Computed values

HSE06 (relaxed in HSE06) run on hydrogen interstitial (H_i) in a-In-Hf-Zn-O with In:Hf:Zn = 3:1:2, Δμ = 0 relative to ½H2, EF = CBM, sample 6 with 145 atoms (remark: a learned potential made the glass; not checked against measurements; includes a lasting rearrangement of the glass) finished: lowest formation energy over all sites for a hydroxyl next to two trapped electrons at charge -1 = -0.88 eV
HSE06 (relaxed in HSE06) run on interstitial H atom in amorphous InGaSnZnO of composition In:Ga:Sn:Zn = 2:1:1:2, Δμ = 0 relative to ½H2, EF = CBM, sample 2 with 145 atoms (remark: a learned potential made the glass; not checked against measurements) finished: E_form (q = +1, most stable site) = -1.05 eV, formation energy of the charge -1 defect at its most stable site, with only hydrides counted in the -1 state = 1.34 eV, lowest formation energy over all sites for a hydroxyl next to two trapped electrons at charge -1 = 0.37 eV
HSE06 hybrid DFT run on H interstitial in an amorphous In-Ge mixed oxide (In:Ge = 5:1 by moles of metal), Δμ = 0 relative to ½H2, EF = CBM, sample 6 with 155 atoms (remark: a learned potential made the glass; not checked against measurements; includes a lasting rearrangement of the glass) finished: lowest formation energy over all sites for a hydroxyl next to two trapped electrons at charge -1 = 0.73 eV
DD-PBE0 run on hydrogen interstitial (H_i) in a-In-Ga-Zn-O with In:Ga:Zn = 1:4:1, Δμ = 0 relative to ½H2, EF = CBM, sample 5 with 174 atoms (remark: a learned potential made the glass; not checked against measurements) finished: lowest formation energy over all sites for a hydroxyl next to two trapped electrons at charge -1 = -0.38 eV
HSE06 (relaxed in HSE06) run on interstitial H in amorphous In-Ga-Zn oxide (In:Ga:Zn = 3:1:1), 168-atom sample no. 4, Fermi level at the conduction band minimum, against ½H2 (remark: a learned potential made the glass; not checked against measurements; includes a lasting rearrangement of the glass) finished: lowest formation energy over all sites for a hydroxyl next to two trapped electrons at charge -1 = 0.35 eV
HSE06 (relaxed in HSE06) run on interstitial H in amorphous In-Si-Zn oxide (In:Si:Zn = 3:1:2), 145-atom sample no. 5, Fermi level at the conduction band minimum, against ½H2 (remark: a learned potential made the glass; not checked against measurements; includes a lasting rearrangement of the glass) finished: lowest formation energy over all sites for a hydroxyl next to two trapped electrons at charge -1 = -0.44 eV
HSE06 (relaxed in HSE06) run on a-SnO2 with interstitial H, Δμ = 0 relative to ½H2, EF = CBM, sample 3 with 156 atoms (remark: a learned potential made the glass; not checked against measurements) finished: E_form (q = +1, most stable site) = -1.79 eV, formation energy of the charge -1 defect at its most stable site, with only hydrides counted in the -1 state = 0.87 eV